Task: estimate the r2SCAN+U result for tantalum vanadium oxide (TaVO₅) (space group Pnma).
Answer: ρ_calc 4.50 g/cm³ and energy above the lowest-energy combination of other phases -36 meV per atom

Q: What does the study of adsorption in HSE06 (starting from r2SCAN's structures) give for a (100)-oriented surface of strontium beryllium oxide (SrBe₄O₅) (space group C2)?
A: The energy of fluorine adsorption with the Heyd–Scuseria–Ernzerhof (HSE06) functional is -2.32 eV.

Task: estimate the DFT-r2SCAN result for thallium rhodium oxide (Tl₂Rh₂O₇) (space group Fd3̄m).
Answer: ρ_calc 9.24 g/cm³, energy above the lowest-energy combination of other phases -15 meV per atom, crystal binding energy relative to isolated atoms 4.08 eV atom⁻¹ and D(EF) 0.27 per eV per atom

Task: estimate the DFT-r2SCAN result for TiTaNbMo2Tc2 (space group Cmmm).
Answer: modulus of rigidity (G) 119 GPa and modulus of elasticity 307 GPa